Calculated properties

crystal, space group, system, method, result
D024 Pt3Zr, -, -, WC, density of states N(E) averaged over approximately E_F ± 0.4 eV 0.209 states/eV per atom
PtTe, R-3m, "Ge substituting for Pt, 1 in 14", r²SCAN, density of states N(E) averaged over approximately E_F ± 0.4 eV 0.449 states/eV per atom
tetragonal Cu2NbZr3, P4/mmm, "scandium-for-niobium substitution, substitution level 1/4", optB88-vdW, density of states N(E) averaged over approximately E_F ± 0.4 eV 1.097 states/eV per atom
tetragonal Zr2Hf5C7, I4/mmm, "nitrogen-for-carbon substitution (next to 2 Hf and 4 Zr), 14.3% N-doped", BEEF-vdW, density of states N(E) averaged over approximately E_F ± 0.4 eV 0.151 states/eV per atom
SrPtAl2, R-3m, -, TASK, density of states N(E) averaged over approximately E_F ± 0.4 eV 0.573 states/eV per atom
half-Heusler PdMgSb, F-43m, "tin-for-antimony substitution, 7.69% Sn-doped", r²SCAN, density of states N(E) averaged over approximately E_F ± 0.4 eV 0.380 states/eV per atom
monoclinic Zn5PtLa6, C2/m, -, HSE, density of states N(E) averaged over approximately E_F ± 0.4 eV 0.655 states/eV per atom
trigonal Pd6Ca2As3, P31m, "cadmium-for-calcium substitution, substitution level 1/6", GGA-PBEsol, density of states N(E) averaged over approximately E_F ± 0.4 eV 0.367 states/eV per atom
HfTi7Zn4N4, Aem2, far pair, r²SCAN+SOC, density of states N(E) averaged over approximately E_F ± 0.4 eV 0.471 states/eV per atom
tetragonal Sn4PdPt, P4/mmm, -, HSE, density of states N(E) averaged over approximately E_F ± 0.4 eV 0.313 states/eV per atom
MnPd4Zn3, Pmmm, -, r²SCAN+rVV10, density of states N(E) averaged over approximately E_F ± 0.4 eV 0.248 states/eV per atom; spin polarization near the Fermi level -15.89 %; largest local magnetic moment (spin contribution) 4.242 Bohr magnetons
hexagonal Al5Rh2, P63/mmc, "germanium-for-aluminum substitution (next to 6 Al and 6 Rh), substitution level 1/20", HSE, density of states N(E) averaged over approximately E_F ± 0.4 eV 0.192 states/eV per atom
tetragonal Al2Ni2TaGe, I4/mmm, -, HSEsol, density of states N(E) averaged over approximately E_F ± 0.4 eV 0.199 states/eV per atom
hexagonal AlB2, P6/mmm, -, WC, density of states N(E) averaged over approximately E_F ± 0.4 eV 0.127 states/eV per atom
Pt3AgCu2Al2, Pmmm, -, BEEF-vdW, density of states N(E) averaged over approximately E_F ± 0.4 eV 0.255 states/eV per atom
tetragonal Pt2Co5Rh, I4/mmm, -, GGA-PBEsol, density of states N(E) averaged over approximately E_F ± 0.4 eV 1.254 states/eV per atom; spin polarization near the Fermi level -41.03 %; largest local magnetic moment (spin contribution) 1.871 Bohr magnetons
orthorhombic MoReV2S8, Pmm2, -, TM, density of states N(E) averaged over approximately E_F ± 0.4 eV 0.300 states/eV per atom
hexagonal Sc5Si3, P63/mcm, "bismuth-for-scandium substitution (15-fold site), substitution level 1/20", HSE, density of states N(E) averaged over approximately E_F ± 0.4 eV 0.447 states/eV per atom
orthorhombic MoY3C3, Cmcm, "neutral yttrium vacancy defect (site 2 of 2), supercell size: 28 atoms", HSE, density of states N(E) averaged over approximately E_F ± 0.4 eV 0.188 states/eV per atom
Ti7VSi8, Pmmm, "Hf substituting for Ti (site 5 of 5), 14.3% Hf", r²SCAN, density of states N(E) averaged over approximately E_F ± 0.4 eV 0.559 states/eV per atom
hexagonal MoNbCN, P-6m2, "neutral carbon antisite on the nitrogen site, supercell size: 32 atoms", r²SCAN, density of states N(E) averaged over approximately E_F ± 0.4 eV 0.378 states/eV per atom
CuAl2-type In2Ag, -, "cadmium-for-silver substitution, substitution level 1/8", HSE, density of states N(E) averaged over approximately E_F ± 0.4 eV 0.346 states/eV per atom
tetragonal ordered TiIn0.5Ga0.5, P4/mmm, "hafnium-for-titanium substitution, substitution level 1/16", r²SCAN+SOC, density of states N(E) averaged over approximately E_F ± 0.4 eV 0.668 states/eV per atom
Sc2TiGa9, P4/mmm, "neutral Sc interstitial, 24-atom cell", SCAN+rVV10, density of states N(E) averaged over approximately E_F ± 0.4 eV 0.390 states/eV per atom